Calculated properties

compound & space group & case & theory & remark & maximum zone-center phonon frequency (no LO-TO splitting) [1/cm] \\
\hline
Pt7Ag & Fm-3m & on the lattice of Pt7Ni & DFT-r2SCAN & without LO-TO splitting & 231 \\
intermetallic Ru2Ir2Co & Immm & - & DFT-PBEsol & without LO-TO splitting & 244 \\
Sn5Se4Te & R-3m & - & PET-MAD-S 1.6 (machine-learned potential) & without LO-TO splitting & 168 \\
Y6C3Se2S & C2/m & under 4.5 GPa & DFT-PBEsol & without LO-TO splitting & 474 \\